Calculated properties

We ran a mean-field microkinetic model on RPBE//rev-vdW-DF2 (worse than guessing on published processes) on an AB-type thermal ALD process for Rh on Rh(111) (A = Rh(C2H4)2(acac), B = CH3CH2OH) (doses: 10 Pa for 2 s then 100 Pa for 10 s, with 5 s purges, acac: acetylacetonate) (remark: this model missed its lab check; the model has no sink for the precursor's carbon, so any that stays limits growth; saturation is unsure, as dense layers rebuild the surface; no growth of Rh; that may be false, as this functional puts deposition too far uphill) and found that its net growth per cycle (GPC) of Rh at 100 °C is 0.00 atoms/nm², its net growth per cycle (GPC) of Rh at 200 °C is 0.00 atoms/nm², its net growth per cycle (GPC) of Rh at 300 °C is 0.00 atoms/nm² and its net growth per cycle (GPC) of Rh at 400 °C is 0.00 atoms/nm².